Task: estimate the HISS result for V_O defect in the interface region of SiO2 on Si(111) (2.2 Å from interface 2 in a-SiO2, coordinated by 2 Si) (remark: one site in one model; a metastable level in HSE06; the carrier is trapped on other atoms nearby; its rebonding leaves an atom further out short of a bond; the same calculation in HSE06 missed its lab check).
Answer: Et − Ev (+2/+1), Si 0.26 eV

Q: What does DFT (r2SCAN) give for interstitial Si near the interface of HfO2/SiO2 on Si(001) (1.3 Å into the amorphous HfO2 from interface 2, the first interface of SiO2 with HfO2, bonded to 1 Hf + 3 O at charge +2, bonded to 3 O + 1 Si at charge 0) (remark: one site in one model; the glass itself may hold the carrier; includes a wider rearrangement of the stack; its depth differs with its charge; the same calculation in HSE06 missed its lab check)?
A: The Et − Ev (+2/+1), Si is 0.67 eV.